First-principles data

Formula & Symmetry & Case & Method & Remark & Result \\
\hline
Co$_7$Pd$_3$ & P3m1, no. 156 & - & DFT-PBE & - & near-Fermi-level density of states (DOS, window half-width ≈ 0.2 eV) 0.941 states/eV per atom; spin polarization near the Fermi level -67.45 %; largest atomic spin magnetic moment 1.900 μ_B \\
Al$_4$TiW & F222, no. 22 & - & DFT-PBE & - & near-Fermi-level density of states (DOS, window half-width ≈ 0.2 eV) 0.874 states/eV per atom; spin polarization near the Fermi level 3.83 %; largest atomic spin magnetic moment 0.415 μ_B \\
MoW & Cmme, no. 67 & (001)-plane biaxial strain: -1.6% & DFT-PBEsol & - & near-Fermi-level density of states (DOS, window half-width ≈ 0.2 eV) 0.545 states/eV per atom; direction-averaged in-plane stress σ$_{ip}$ (positive for tension) -8.967 GPa \\
antiperovskite Mn$_3$NPd & Pm-3m, no. 221 & - & DFT-r2SCAN & not the ground state & near-Fermi-level density of states (DOS, window half-width ≈ 0.2 eV) 0.629 states/eV per atom; spin polarization near the Fermi level -67.01 %; largest atomic spin magnetic moment 3.703 μ_B \\
rock-salt CHf & - & applied [001]–[110] shear of +3.38% & vdW-DF-cx & - & near-Fermi-level density of states (DOS, window half-width ≈ 0.2 eV) 0.143 states/eV per atom; strain energy 7.687 meV/atom; shear component of the stress tensor 5.923 GPa \\
MnP-type FeAs & Pnma & +2.4% biaxial strain in the (010) plane, other dimensions held & DFT (LDA) & doubtful & near-Fermi-level density of states (DOS, window half-width ≈ 0.2 eV) 0.408 states/eV per atom \\
CHf$_3$N$_2$ & P-3m1, no. 164 & (0001)-plane biaxial strain: +1.6% & DFT-PBEsol & - & near-Fermi-level density of states (DOS, window half-width ≈ 0.2 eV) 0.278 states/eV per atom \\
Ge$_7$Pb & Pmm2, no. 25 & applied [100]–[010] shear of +1.5% & DFT-r2SCAN & - & near-Fermi-level density of states (DOS, window half-width ≈ 0.2 eV) 0.039 states/eV per atom; strain energy 0.541 meV/atom; shear component of the stress tensor 0.466 GPa \\
AgTaP2 & R-3m & - & vdW-DF-C09 & - & near-Fermi-level density of states (DOS, window half-width ≈ 0.2 eV) 0.342 states/eV per atom; average electron speed at the Fermi level 4.048 10⁵ m/s \\
C$_2$MoTa & P4/mmm, no. 123 & - & DFT-PBEsol & - & near-Fermi-level density of states (DOS, window half-width ≈ 0.2 eV) 0.445 states/eV per atom; average electron speed at the Fermi level 7.100 10⁵ m/s; Hill shear modulus 200.3 GPa; VRH-averaged elastic modulus E 504.7 GPa; elastic stiffness constant C$_{11}$ 606.5 GPa; elastic stiffness constant C$_{12}$ 287.3 GPa \\
N$_4$Nb$_2$TaTi & P4/mmm, no. 123 & under an applied pressure of 6 GPa & optB86b-vdW & - & near-Fermi-level density of states (DOS, window half-width ≈ 0.2 eV) 0.465 states/eV per atom \\
Ta3NbC4 & Cmmm & - & revTPSS & - & near-Fermi-level density of states (DOS, window half-width ≈ 0.2 eV) 0.333 states/eV per atom \\